First-principles data

crystal; symmetry; case; functional; remark; result
fluorinated silicate glass (SiOF) containing 7 at.% F (Si₃₆F₈O₆₈ cell); -; one triplet O2 molecule, at one cell's lowest site, centred 3.2 Å from the nearest atom of the undisturbed glass, closest contact O to F 3.14 Å; r2SCAN on r2SCAN+rVV10 geometries; "not checked against measurements; the glass is a bond-switching model; the search can miss sites where the gas takes an electron or reacts"; dissolution energy (referenced to the free gas, negative if favorable) -0.10 eV
interstitially incorporated Y in amorphous Ti₃₇Al₂₇C₃₆; -; relaxed from the largest voids, mean over sites; r²SCAN; "not checked against measurements; a learned potential made the glass"; solution energy with respect to elemental bulk Y -0.14 eV
orthorhombic TiSi₂; Fddd; Cl at a vacancy trap on the Si sublattice, Cl next to 5 Ti and 9 Si, including the vacancy's formation, Cl taken from HCl with release of H2, removed Si referred to the pure element; r²SCAN; not checked against measurements; "E_sol (no ZPE) 1.99 eV; solution energy E_sol including zero-point energy 1.99 eV"
tetragonal Ta₄N₅; I4/m; Ag-for-N substitution, the lowest of the inequivalent sites, rich limits set by the pure elements or spontaneous vacancies, ignoring other compounds; RPBE on r2SCAN geometries; not checked against measurements; "defect formation energy of dissolved Ag, Ta-rich chemical potentials, bulk Ag reference 2.93 eV; defect formation energy of dissolved Ag, N-rich chemical potentials, bulk Ag reference 4.35 eV"
interstitially incorporated Ca in amorphous Al₂O₃; -; charge +2, Fermi level at mid-gap, mean over cells' lowest sites; DD-PBE0 on r2SCAN geometries; "not checked against measurements; a learned potential made the glass; the glass settled further in some cells"; solution energy relative to an isolated Ca atom -5.96 eV
non-crystalline GeS₂; -; one Ar atom, at one cell's lowest site, centred 3.35 Å from the nearest atom of the undisturbed glass, closest contact Ar to S 3.40 Å; r2SCAN on r2SCAN+rVV10 geometries; "not checked against measurements; a learned potential made the glass"; dissolution energy (referenced to the free gas, negative if favorable) 0.00 eV
RuAl; Pm-3m; Li on Al's site, rich limits set by the pure elements or spontaneous vacancies, ignoring other compounds; r²SCAN; not checked against measurements; "defect formation energy of dissolved Li, Ru-rich chemical potentials, bulk Li reference 1.29 eV; defect formation energy of dissolved Li, Al-rich chemical potentials, bulk Li reference 2.72 eV"
hexagonal Ti₂AlN; P6₃/mmc; interstitial Si; RPBE on r2SCAN geometries; not checked against measurements; Si defect formation energy (reference: elemental bulk Si) 1.43 eV